{"formula": "monoclinic hafnia", "sg": "P2₁/c, No. 14", "case": "F_O-Si_Hf, charge 0, spin 1/2, on the O site with 3 Hf at a mean 2.08 Å, about C1 symmetry, nucleus: O with 3 Hf at 2.09 to 2.16 Å, 2.49 Å from the atom with the most spin", "xc": "HSE", "¹⁷O Fermi contact term [MHz]": -32.5, "¹⁷O dipolar hyperfine coupling T (A∥ = a_iso + 2T) [MHz]": -4.74, "N↑ − N↓ in the atom's Voronoi cell [electrons]": 0.044, "s-orbital spin population in the atom's PAW sphere [electrons]": 0.004, "spin-up minus spin-down p occupation in the atom's PAW sphere [electrons]": 0.021}